{"compound": "Ti10PbSi", "space_group": "C2/m", "method": "HSE06", "density of states within about 0.4 eV of the Fermi level [states/eV per atom]": 0.699}
{"compound": "C₆Ge₅Si₃", "space_group": "Cm", "method": "HSE06", "density of states within about 0.4 eV of the Fermi level [states/eV per atom]": 0.085}
{"compound": "MoS₄Zr", "space_group": "Pm", "method": "LDA", "density of states within about 0.4 eV of the Fermi level [states/eV per atom]": 0.611}
{"compound": "Ni₃W", "space_group": "R-3m", "method": "LDA", "density of states within about 0.4 eV of the Fermi level [states/eV per atom]": 1.705, "largest spin moment on one atom [μB]": 0.001}
{"compound": "N₃PSr₄", "space_group": "Cm", "method": "PBEsol", "density of states within about 0.4 eV of the Fermi level [states/eV per atom]": 0.553, "shear modulus (Hill average) [GPa]": 21.15, "Young's modulus (Hill average) [GPa]": 52.54, "highest zone-centre vibration of the computed cell [cm⁻¹]": 1520, "Poisson's ratio (Hill average)": 0.242, "longitudinal speed of sound in a polycrystal [km/s]": 4.099}
{"compound": "AlMoV₂", "space_group": "Immm", "method": "HISS", "remark": "doubtful: it relaxed to a cell whose proportions differ from the given one's by over 8%", "density of states within about 0.4 eV of the Fermi level [states/eV per atom]": 0.596}
{"compound": "MoNi₈W", "space_group": "P4/m", "method": "LDA (VWN)", "density of states within about 0.4 eV of the Fermi level [states/eV per atom]": 1.020}
{"compound": "GaN₂Zn", "space_group": "P-4m2", "method": "PBEsol", "density of states within about 0.4 eV of the Fermi level [states/eV per atom]": 0.481, "highest zone-centre vibration of the computed cell [cm⁻¹]": 632.8}
{"compound": "AlC₂Ti₂V", "space_group": "P3m1", "method": "r2SCAN", "density of states within about 0.4 eV of the Fermi level [states/eV per atom]": 0.357}
{"compound": "Cd₃N₂", "space_group": "C2/m", "system": "at the lattice parameters of Ca₃N₂", "method": "HSE06", "density of states within about 0.4 eV of the Fermi level [states/eV per atom]": 0.147}
{"compound": "AgCa₂", "space_group": "I4/mcm", "method": "r2SCAN", "density of states within about 0.4 eV of the Fermi level [states/eV per atom]": 0.733}
{"compound": "MgSc3FeCo", "space_group": "I4/mmm", "method": "HISS", "remark": "doubtful: the cells may be in different spin or electronic states, so their differences needn't come from the stated change", "density of states within about 0.4 eV of the Fermi level [states/eV per atom]": 0.149, "highest zone-centre vibration of the computed cell [cm⁻¹]": 340.6}